Calculated properties

Sr2GdOsO6 in No. 12; r²SCAN; ΔE to next VB (same spin) 0.15 eV
Gd2HfO5 in No. 15; r²SCAN; ΔE to next VB (same spin) 0.05 eV
RbNiRuBr6 in No. 149; r2SCAN+U+rVV10; ΔE to next VB (same spin) 0.01 eV
NaRhF5 in No. 15; r²SCAN; ΔE to next VB (same spin) 0.29 eV
Ba2Mn2S5 in No. 12; r²SCAN; ΔE to next VB (same spin) 0.05 eV
SrFePuN3 in No. 11; r²SCAN; ΔE to next VB (same spin) 0.13 eV
Sr2GaRuO6 in No. 225; r²SCAN; ΔE to next VB (same spin) 0.36 eV
Cs2AgSrF6 in I4/mmm; r²SCAN; ΔE to next VB (same spin) 0.37 eV
K2MnGeBr6 in No. 148; r2SCAN+U+rVV10; ΔE to next VB (same spin) 0.29 eV
MgNb4VO12 in No. 1; r2SCAN+U; ΔE to next VB (same spin) 0.02 eV
CsBaRhO3 in No. 12; r²SCAN; ΔE to next VB (same spin) 0.08 eV
Li2MnSiO4 in No. 7; r2SCAN+U; ΔE to next VB (same spin) 0.00 eV